First-principles data

HfSiO4 (space group I41/amd), (110) surface, 9.2 Å film
functional: LDA
nearest-neighbor distance averaged over all atoms: 1.705 Å
separation of the film's two opposite outermost atomic planes: 8.783 Å
shortest interatomic distance: 1.612 Å

In2Ga3AlAs3P3 (space group P1)
functional: PET-MAD-S 1.6+D3(BJ) (machine-learned potential)
atomic volume: 22.9 A^3/atom

wurtzite CdS (space group P63mc), (10-10) surface, 3.6 Å film
functional: AM05
remark: doubtful: it includes the strain energy of another functional's geometry
surface energy σ: 0.24 J m-2

VTaC2, (11-20) film, about 9 Å thick ({110} on the underlying cubic axes), with Mo for the outermost V
functional: PBEsol
work function φ: 4.44 eV

Zr<sub>2</sub>CS MAX phase
functional: PET-OMat-S (machine-learned potential)
enthalpy of formation: -1.40 eV/atom

YVO4 (space group I41/amd)
functional: HSE06
theoretical electronic band gap: 4.50 eV
measured: band gap 3.5 eV (host of activated phosphor)

orthorhombic PtGe, (100) facet, film thickness 5.7 Å
functional: PBEsol
surface energy σ: 1.53 J m-2

C15 TiCo<sub>2</sub> (space group Fd-3m)
functional: MS2
density of states within about 0.4 eV of the Fermi energy: 1.288 states/eV per atom